compound, case, method, clamped-ion e33 [C m⁻²], ion-relaxation contribution to e33 [C m⁻²], clamped-ion elastic constant C33 [GPa]
wurtzite ZnO with 16.7% Mg on the cation sublattice, "film orientation (0001), +3% biaxial strain, single quasi-random Zn40Mg8O48 supercell, mono-domain", r2SCAN+rVV10, -0.47, 2.48, 259
wurtzite AlN with 50% In on the cation sublattice, "zero pressure, one Al24In24N48 SQS, single-domain state", r2SCAN+rVV10, -0.66, 1.98, 392
"strontium-doped ZrO2 in the polar Pca2_1 phase, Sr on 3.12% of cation sites with compensating V_O on 1.56% of O sites", "one Zr31SrO63 quasi-random supercell as a single-domain (111) film, equibiaxial strain of +3%, Voigt axes set with 1 on the long axis and 3 on the polarization vector counted from the fluorite structure", r2SCAN+rVV10, 0.56, -2.10, 401
"B-doped wurtzite AlN with B on 25% of cation sites, filling adjacent (0001) planes one after another", "no applied stress or strain, Al36B12N48 cell, mono-domain", r2SCAN+rVV10, -0.51, 1.88, 521
"ZrO2:(Y,Ta) in the polar Pca2₁ phase, on 12.5% and 12.5% of cation sites respectively", "zero stress, single Zr24Y4Ta4O64 SQS, single domain, axis 1 ∥ long axis, axis 3 ∥ P (fluorite reference)", r2SCAN+rVV10, 0.64, -2.53, 422
Zn/Hf co-substituted wurtzite GaN with cation-site fractions of 25% Zn and 25% Hf, "zero pressure, one Ga24Zn12Hf12N48 SQS, single-domain state", r2SCAN+rVV10, -0.89, 3.40, 384
wurtzite AlN with Si on 8.33% of the cation sites and C on 8.33% of the anion sites, "zero pressure, one Al44Si4C4N44 SQS, single-domain state", r2SCAN+rVV10, -0.45, 1.99, 478
"ZrO2:(Al,Ta) in the polar Pca2₁ phase, on 6.25% and 6.25% of cation sites respectively", "zero stress, single Zr28Al2Ta2O64 SQS, single domain, axis 1 ∥ long axis, axis 3 ∥ P (fluorite reference)", r2SCAN+rVV10, 0.61, -2.49, 437
Hf0.5Zr0.5O2 in space group Pca2₁ (No. 29), "one Hf16Zr16O64 quasi-random supercell as a single-domain (001) film, equibiaxial strain of +2%, Voigt axes set with 1 on the long axis and 3 on the polarization vector counted from the fluorite structure", r2SCAN+rVV10, 0.60, -2.75, 421
Mg/Zr co-substituted wurtzite AlN with cation-site fractions of 12.5% Mg and 12.5% Zr, "zero pressure, one Al36Mg6Zr6N48 SQS, single-domain state", r2SCAN+rVV10, -0.44, 2.88, 403
wurtzite Al0.83Sc0.17N with 16.7% Gd on the cation sublattice, "zero pressure, one Al32Sc8Gd8N48 SQS, single-domain state", r2SCAN+rVV10, -0.54, 2.61, 362
wurtzite GaN with Be on 25% of the cation sites and Si on 25% of the cation sites, "stress-free, one quasi-random Ga24Be12Si12N48 cell, single domain", r2SCAN+rVV10, -0.77, 1.31, 536